Computed values

- a-SiO$_2$ surface, OH coverage 4.1 nm⁻², etch step (*O)SiF3 + H2O(g) → *OH + SiF3(OH)(g) (H2O breaking the last Si-O back bond; once the site has reacted with 2 HF), four-coordinate silicon site, initial bond distances 1.57, 1.57 and 1.57 Å to fluorine and 1.59 Å to oxygen, 1.45 nm² cell: r2SCAN+rVV10 (remark: one patch of a glass that a learned potential made; one site of one small amorphous model; the surface is metastable, as it has a lower form) Bader charge of the reacting Si atom at the transition state 3.37 e, Bader charge of the reacting H atom at the transition state 0.65 e
- a-Si$_3$N$_4$ slab terminated by NH$_2$ (4.3 nm⁻²) and NH (4.3 nm⁻²), reaction [C4H11N]* + HfCl4 → [C4H11N]·HfCl4* at a full inhibitor layer of butylamine (bound by BuNH2 → C4H11N*; 1.7 per nm²), surface cell area 1.16 nm²: r2SCAN+rVV10 (remark: an unconfirmed saddle; one patch of a glass that a learned potential made; the reference layer relaxed to a lower form; the slab has a lower form) Bader charge of the reacting Si atom at the transition state 3.08 e, Bader charge of the reacting N atom at the transition state -1.30 e, Bader charge of the reacting Hf atom at the transition state 2.47 e
- (0001) face of 4H-SiC with one hydrogen atom bonded to every surface silicon atom, etch step (*C)3SiH + H2O(g) + H2O(g) → (*C)3Si(OH) + H2(g) + H2O(g) (H2O replacing H, with a second H2O as the proton's relay), cell area 0.98 nm²: r2SCAN+rVV10 (remark: on the hexagonally stacked one of this polytype's two terraces; charges from the smooth valence density) Bader charge of the reacting Si atom at the transition state 2.84 e
- clean molybdenum (110) surface, reaction SiMe3(NEt2) → SiMe3* + NEt2* (SiMe3(NEt2) = (diethylamino)trimethylsilane), surface cell area 1.12 nm²: r2SCAN+rVV10 Bader charge of the reacting Si atom at the transition state 2.01 e, Bader charge of the reacting N atom at the transition state -1.18 e